Calculated properties

## amorphous SiO$_{2}$ with 4.1 OH per 100 Å² of surface, reaction O-H* + Ru(dmbd)(CO)3 → O-Ru(CO)3(dmbd·H)* (Ru(dmbd)(CO)3 = tricarbonyl(2,3-dimethylbutadiene)ruthenium) at a full inhibitor layer of (dimethylamino)trimethylsilane (bound by SiMe3(NMe2) + H* → SiC3H9* + C2H7N; 2.8 per nm²), less one molecule per cell,, surface cell area 1.45 nm², p = 10 Pa
transition-state theory on ωB97M-V//r²SCAN+rVV10 results
remark: not checked against measurements; one patch of a glass that a learned potential made; the slab has a lower form; with estimated vibrations
Arrhenius E$_{a}$ of the reaction from the adsorbed state at 250 °C: 2.30 eV
base-10 logarithm of the unimolecular rate constant from the adsorbed state in s⁻¹ at 250 °C: -11.1
base-10 logarithm of the reverse rate coefficient in s⁻¹ at 250 °C: 1.5
log10 of the forward turnover frequency in s⁻¹ at 250 °C, neglecting the reverse reaction: -19.5

## amorphous Si3N4 with 4.3 NH2 and 4.3 NH per nm², reaction N-H* + Hf(NMe2)4 → N-Hf(NMe2)3* + HNMe2 (Hf(NMe2)4 = tetrakis(dimethylamido)hafnium) at a full inhibitor layer of 2,2,6,6-tetramethyl-3,5-heptanedione (enol) (bound by Hthd + NH2* → C11H19O2* + NH3; 1.7 per nm²), less one molecule per cell,, 1.16 nm² cell, gas at 10 Pa
transition-state theory on r²SCAN+rVV10 results
remark: not checked against measurements; its edge-sharing tetrahedra may be unusually reactive; one patch of a glass that a learned potential made; the reference layer relaxed to a lower form; the slab has a lower form; with estimated vibrations
Arrhenius E$_{a}$ of the reaction from the adsorbed state at 250 °C: 0.98 eV
log10 A (s⁻¹), reaction from the adsorbed state, 250 °C: 7.4
base-10 logarithm of the unimolecular rate constant from the adsorbed state in s⁻¹ at 250 °C: -2.0
base-10 logarithm of the reverse rate coefficient in s⁻¹ at 250 °C: 3.8
log10 of the probability of reaction per gas-surface collision at 250 °C: -12.0